DFT results

crystal	space group	system	method	remark	result
HZO	Pc, no. 7	Pt substitutional on Hf, atomically ordered alloy, global-minimum geometry for each charge state q	HSE06	not checked against measurements	relaxation volume in charge state 0 2.0 Å3; rate of change of formation energy with (001) in-plane biaxial tensile strain at charge 0 -28 meV/%; strain derivative of the defect formation energy under uniaxial tension along [100], charge state 0 -44 meV/%
cubic diamond (carbon)	-	Zn at a substitutional site, most favourable atomic arrangement for each defect charge	DD-r²SCAN	-	relaxation volume ΔV_rel of the -2 charge state, Fermi energy at the valence band edge 10.6 Å3; relaxation volume at charge -2, Fermi level at the bottom of the conduction band 8.8 Å3; dE_f/dε_∥ ((001) biaxial strain, tension positive, charge state -2, E_F = E_VBM) -551 meV/%; ∂E_form/∂ε for [110] uniaxial loading with free lateral relaxation, tensile strain positive, charge -2, Fermi energy at the VBM -273 meV/%
face-centered cubic iridium	-	Nb at a substitutional site	r2SCAN	the same calculation in PBEsol missed its lab check	relaxation volume 2.8 Å3; biaxial strain coefficient of the formation energy, (111) plane, tensile strain positive -99 meV/%; strain coefficient of the formation energy for uniaxial stress along [100], tension positive -29 meV/%
monoclinic zirconia	-	pair made of a F substitutional on O and interstitial H, most favourable atomic arrangement for each defect charge	HSE06	the pair may not be bound; not checked against measurements	relaxation volume ΔV_rel of the +2 charge state, Fermi energy at the valence band edge 1.7 Å3; relaxation volume at charge +2, Fermi level at the bottom of the conduction band 0.6 Å3; dE_f/dε_∥ ((001) biaxial strain, tension positive, charge state +2, E_F = E_VBM) -10 meV/%; ∂E_form/∂ε for [100] uniaxial loading with free lateral relaxation, tensile strain positive, charge +2, Fermi energy at the VBM 45 meV/%
titanium disilicide	Fddd, no. 70	S bound to the Ti vacancy, S coordination: 4 Ti + 6 Si, one Si atom shifted from Si site to Ti site	r2SCAN	rough, from a coarse k-mesh	relaxation volume 3.2 Å3
germanium	Fd-3m, no. 227	Sn substituting for Ge at an extrinsic stacking fault (ESF) on (111), charge state 0	r²SCAN (VASP)	-	relaxation volume far from the fault 10.7 Å3
wurtzite gallium nitride	P6_3mc, no. 186	pair made of an In substitutional on Ga and the Ga vacancy, lowest-energy structure on the migration pathway	PBEsol	a rival form or path lies close; not checked against measurements	relaxation volume ΔV_rel of the -3 charge state, Fermi energy at the valence band edge 11.0 Å3; relaxation volume at charge -3, Fermi level at the bottom of the conduction band -5.8 Å3
RhSi	P213	off-center N on Rh's site	r2SCAN	a host atom left its site as it relaxed	defect relaxation volume (216-site supercell) 2.5 Å3; minimum interatomic distance between the defect atom and Si 1.76 Å; distance of the N defect atom from the centre of its site 1.20 Å; Bader net charge of the nitrogen atom forming the defect -2.15 e
diamond cubic silicon	Fd-3m, no. 227	pair made of As at a substitutional site and Zn at a substitutional site, most favourable atomic arrangement for each defect charge	HSE06	the spin is unsure	relaxation volume ΔV_rel of the +1 charge state, Fermi energy at the valence band edge 5.8 Å3; relaxation volume at charge +1, Fermi level at the bottom of the conduction band 3.0 Å3; dE_f/dε_∥ ((001) biaxial strain, tension positive, charge state +1, E_F = E_VBM) -45 meV/%; strain derivative of the defect formation energy for uniaxial stress along [110] (tensile strain positive), charge state +1, E_F at the VBM, minimum over defect orientations -47 meV/%; upper limit over orientations of the formation energy vs. tensile strain slope, uniaxial stress along [110], charge +1, Fermi energy at the valence band edge 5 meV/%
4H-silicon carbide	-	interstitial F, most favourable atomic arrangement for each defect charge	HSE06	not checked against measurements	relaxation volume ΔV_rel of the -1 charge state, Fermi energy at the valence band edge 8.8 Å3; relaxation volume at charge -1, Fermi level at the bottom of the conduction band 8.5 Å3; dE_f/dε_∥ ((001) biaxial strain, tension positive, charge state -1, E_F = E_VBM) -192 meV/%; ∂E_form/∂ε for [100] uniaxial loading with free lateral relaxation, tensile strain positive, charge -1, Fermi energy at the VBM -76 meV/%
wurtzite aluminum nitride	-	Pd substitutional on Al, most favourable atomic arrangement for each defect charge	r2SCAN	not checked against measurements	relaxation volume in charge state 0 7.2 Å3; rate of change of formation energy with (001) in-plane biaxial tensile strain at charge 0 -127 meV/%; strain derivative of the defect formation energy under uniaxial tension along [100], charge state 0 -45 meV/%
titanium monosilicide	Pnma, no. 62	interstitial N	r2SCAN	-	defect relaxation volume (192-site supercell) 5.7 Å3; minimum interatomic distance between the defect atom and Ti 1.94 Å; Bader net charge of the nitrogen atom forming the defect -1.84 e